Calculated properties

## Ti2CN (R-3m, no. 166), neutral native C interstitial, supercell of 28 atoms
GGA-PBE results
DOS near E_F (about ±0.4 eV): 0.319 states/eV per atom

## (110) CaYAsS surface (P4/mmm, no. 123), slab thickness = 11.4 Å
GGA-PBE results
calculated lowest direct band-gap energy E_dir: 0.321 eV

## α-quartz SiO2 (P3121, no. 152)
SevenNet-0+D3(BJ) (machine-learned potential) results
E_form: -2.87 eV per atom
measured: formation enthalpy -910.94 kJ/mol (alpha, 298 K)

## rutile-type ZrO2 (P42/mnm), (001) surface, 6.5 Å film
GGA-PBEsol results
γ_surf: 1.52 J m-2
measured: ZrO2 (monoclinic, P21/c): mean surface energy 2.9 J/m² (surface enthalpy, hydrated surface, averaged over facets, calorimetry on nanoparticles)

## (010) ScCu2InO4 surface (C2/m, no. 12), slab thickness = 4.8 Å
DFT-LDA results
γ_surf: 1.24 J m-2

## NiSi2 (Fm-3m), (110) surface, 3.8 Å film
GGA-PBE results
DOS near E_F (about ±0.2 eV): 0.328 states/eV per atom

## Ta2WSi6 (C222), (001) surface, 19.6 Å film
MACE-MPA-0 (machine-learned potential) results
γ_surf: 2.05 J m-2

## α-TiBr3
r2SCAN+rVV10 results
maximum site-projected spin moment: 0.889 Bohr magnetons

## rhombohedral CrCl3, nanosheet, 2 monolayers
DFT-LDA results
electron affinity: 4.86 eV

## VTaC2 (I41/amd, no. 141), Mo incorporated on the Ta sublattice, 1 out of 8
GGA-PBEsol results
energy of substitution: 1.24 eV

## (100) HfTiO4 surface (P-421m, no. 113), slab thickness = 4.8 Å
GGA-PBE results
γ_surf: 0.82 J m-2

## (001) orthorhombic BaH2 surface, slab thickness = 11.6 Å
PET-OMat-S (machine-learned potential) results
γ_surf: 0.42 J m-2

## TaNbN2 (P-6m2), (11-20) surface, 7.4 Å film
GGA-PBE results
remark: doubtful: it includes the strain energy of another functional's geometry
γ_surf: 2.58 J m-2

## (11-20) CuSi2P3 surface (P3m1, no. 156), slab thickness = 7.5 Å
DFT-LDA results
DOS near E_F (about ±0.2 eV): 0.488 states/eV per atom

## W4S5Se3 (P1, no. 1), neutral W-site vacancy (site 1 of 4), 24-atom host supercell, chemical potentials taken from the elemental phases
r2SCAN+rVV10 results
remark: doubtful: it includes the strain energy of another functional's geometry
energy of formation: 5.31 eV

## Hf6Ta2TeSSe14, neutral Hf-site vacancy (site 4 of 4) in a sheet, 24-atom host supercell, chemical potentials taken from the elemental phases
PET-OMAD-S (machine-learned potential) results
energy of formation: 5.34 eV